Computed values

* amorphous In-Zn oxide (In:Zn = 2:1), In atom (neighbours O at 2.06, 2.08, 2.10, 2.19 and 2.23 Å; nearest metal Zn at 3.20 Å; 4.65 Å from the defect) at an O vacancy (charge +1; the missing O was bonded to 1 In and 3 Zn; nearest metals Zn at 1.9 Å, Zn at 2.4 Å, In at 2.4 Å, Zn at 2.5 Å and In at 3.3 Å): r²SCAN (remark: a learned potential made the glass; this form is never the stable one in HSE06) net s spin on the atom (in its PAW sphere) -0.001 electrons, net p spin on the atom (in its PAW sphere) -0.002 electrons, net d spin on the atom (in its PAW sphere) 0.000 electrons
* amorphous InGaZnO$_4$ generated with a cooling rate of 270 K/ps, O atom (bonded to 1 In and 2 Ga at 1.84 to 2.24 Å), defect-free, melt-quenched sample 3: LAK on r2SCAN geometries (remark: such values missed their lab check; a learned potential made the glass) quadrupole coupling C_Q of ¹⁷O 3.74 MHz
* NiSi2 (Fm-3m), free-standing 1.26 nm thick (100) film, 9 atomic layers, both faces Si-terminated, 300 K, current along [001]: r²SCAN (remark: not checked against measurements) ballistic conductance per width 11.8 G₀/nm, ballistic conductance per cross-sectional area 0.726 ×10¹⁵ S/m², ratio to the bulk's ballistic conductance per area 1.39, ratio to the bulk's conductivity (at the same constant relaxation time) 1.45
* the aqueous conversion of [NbO(HPO4)(OH)2(H2O)]⁻ (distorted octahedral, singlet, ligand bound by 2 phosphoryl O, protonated at phosphoryl O) to [NbO(H2PO4)(OH)3(H2O)]⁻ (octahedral, singlet, ligand bound by 1 phosphoryl O, protonated at phosphoryl O ×2), balanced by liquid water; ligand, in any protonation state: phosphate: LC-ωPBE-D3(BJ)/SMD//B3LYP-D4 with no outer waters (remark: not checked against measurements) standard Gibbs energy change at 25 °C 21.3 kJ/mol